DFT results

Sr4NTe2 (I4/mmm)
functional: r2SCAN+rVV10
ε<sub>2</sub> at 3 eV excluding the intraband (Drude) term: 2.7
ε<sub>2</sub> at 5 eV excluding the intraband (Drude) term: 8.2

C<sub>15</sub>H<sub>16</sub>N<sub>2</sub>O<sub>4</sub>S (P-1)
functional: r2SCAN+rVV10
average electron effective mass: 13.00 mₑ

Tm<sub>2</sub>GeI<sub>2</sub> (R-3m)
functional: r2SCAN+rVV10
I quadrupolar coupling constant C<sub>Q</sub> (absolute value): 14.2 MHz
highest I NQR frequency: 4.27 MHz

Li2SrSnS4 (I-42m)
functional: r2SCAN + SOC
spin splitting of the valence band: 0.00 meV
conduction-band spin splitting: 0.00 meV